TASK predicts that L12 Pt3Ag (No. 221) (remark: not checked against measurements) has a ρ₀λ figure of merit in the constant-mean-free-path approximation of 6.99 ×10⁻¹⁶ Ω m².
r²SCAN gives an In atom (with a share of the trapped electrons; neighbours O at 2.22, 2.22, 2.24 and 2.24 Å; nearest metal In at 2.75 Å; 3.97 Å from the defect) at interstitial H (charge -1; as a hydroxyl; nearest metals Zn at 2.6 Å, In at 2.6 Å, Zn at 3.0 Å, In at 3.0 Å and In at 3.2 Å) in amorphous In-Ga-Zn-O (In:Ga:Zn = 5:1:3) (remark: such values missed their lab check, which had only other elements; a learned potential made the glass; it may ionize in a larger cell; metals trap two of the electrons, and in HSE06 such forms are almost never as stable as charge +1; includes a lasting rearrangement of the glass) a ¹¹⁵In NMR quadrupolar coupling parameter C_Q of -152 MHz and an electric-field-gradient (EFG) asymmetry η of 0.74.
r²SCAN predicts that diffusion of interstitial Al in MoSi2 (No. 139) (remark: not checked against measurements) has a migration barrier within the (001) plane of 1.01 eV and an upper bound on the migration barrier for three-dimensional diffusion of 3.46 eV.
HSE06 on r2SCAN+rVV10 geometries predicts that CaSnO3 in its ilmenite form (fully relaxed) (remark: not checked against measurements; the ilmenite-type cell's phonons weren't tested) has an energy difference ΔE relative to the perovskite structure of -1.8 meV per formula unit.
TASK on r2SCAN+rVV10 geometries gives 2H-WSe2 (P63/mmc) with Ta on 3.12% of the W sites (5.0×10²⁰ cm⁻³) (bulk layered crystal, periodic array of neutral dopants, at the undoped r2SCAN+rVV10 lattice, no spin-orbit coupling) (remark: not checked against measurements) a free-hole-to-acceptor ratio p/NA of 1.
r²SCAN predicts that Mn replacing N in WN (No. 221) (chemical potentials bounded by the elemental phases or spontaneous vacancy formation, competing compounds not considered) (remark: not checked against measurements) has a solution energy of Mn under W-rich conditions, relative to bulk Mn of 0.82 eV and a solution energy of Mn under N-rich conditions, relative to bulk Mn of 1.78 eV.
rev-vdW-DF2 predicts that one Ta atom filling a single W vacancy 1.2 Å beneath the Si-terminated (112) facet of tetragonal-phase WSi2 (remark: this method missed its lab check on pure metals) has a substitutional formation energy E_form (Ta supplied by solid tantalum, W removed to solid tungsten) of -0.26 eV and a solute segregation energy (zero at the corresponding site 5.1 Å deep, negative where this site is more stable) of -0.18 eV.
one-shot HSE06 on r2SCAN+rVV10 orbitals and geometries gives an unsupported (-201) thin film of β-phase (C2/m) Ga2O3 with a thickness of 6 cation layers (12.2 × 3.0 × 5.8 Å cell setting, 2×1 lateral supercell, uptake of 2 NH3 per 45 Å² of each surface) (remark: not checked against measurements; sensitive to the arrangement of H; the k-mesh can miss a band edge) an EA (bulk band edge, mean of both faces) of 1.34 eV.
LAK on r2SCAN geometries predicts that an O atom (bonded to 4 Zn; 3.84 Å from the defect) at interstitial H (charge +1; as a hydroxyl; nearest metals Zn at 2.3 Å, In at 2.7 Å, Zn at 2.7 Å, Zn at 2.8 Å and In at 2.8 Å) in amorphous indium-zinc oxide (1:3 In:Zn) (remark: such values missed their lab check; a learned potential made the glass) has a ¹⁷O quadrupole coupling constant (C_Q) of 2.13 MHz.
transition-state theory on rev-vdW-DF2//r2SCAN+rVV10 gives the reaction O-H* + SiMe2(tBu)(NMe2) → O-SiMe2(tBu)* + HNMe2 (SiMe2(tBu)(NMe2) = (tert-butyl)(dimethylamino)dimethylsilane) on a-HfO2 with a surface OH coverage of 6.7 per nm² (1.19 nm² slab cell, gas phase at 10 Pa) (remark: this method missed its lab check on sticking probabilities; one patch of a glass that a learned potential made) an Arrhenius activation energy of the reaction from the adsorbed state at 250 °C of 1.33 eV, a log10 of the surface reaction rate constant relative to the adsorbed state, k in s⁻¹, T = 250 °C of -1.7, a log10 kr (reverse reaction, kr in s⁻¹) at 250 °C of -3.9 and a log10 of the reactive sticking probability at 250 °C of -12.7.
transition-state theory on rev-vdW-DF2//r2SCAN+rVV10 gives bis(cyclopentadienyl)cobalt adsorbed on a full inhibitor layer of bis(dimethylamino)dimethylsilane (bound by SiMe2(NMe2)2 + H* → SiC4H12N* + C2H7N; 2.1 per nm²) on a-SiO2 with a surface OH coverage of 4.1 per nm² (1.45 nm² supercell) (remark: not checked against measurements; one patch of a glass that a learned potential made; the slab has a lower form; with estimated vibrations) an Arrhenius activation energy of molecular desorption at 250 °C of 0.58 eV, a log10[k_des,mol (s⁻¹)] at 150 °C of 9.3, a log10[k_des,mol (s⁻¹)] at 250 °C of 10.6 and a log10[k_des,mol (s⁻¹)] at 350 °C of 11.5.
HSE06 (partly with r2SCAN force constants) + T-matrix and Boltzmann transport gives Sb replacing Al in wurtzite AlN (charge state 0, defect concentration 1×10²⁰ cm⁻³, T = 300 K, within the RTA) (remark: the same calculation in r2SCAN missed its lab check) a phonon frequency at 50% thermal conductivity accumulation of 6.6 THz and a phonon mean free path ℓ at which the normalised accumulated κ is 50% of 47 nm.